Simulation summary

non-polar Pbcn phase of HfO2, clamped to the polar phase's (011) plane at +3% biaxial strain, in its own lowest orientation; r²SCAN+rVV10; average QTAIM atomic charge of Hf: 2.74 e; average QTAIM atomic charge of O: -1.37 e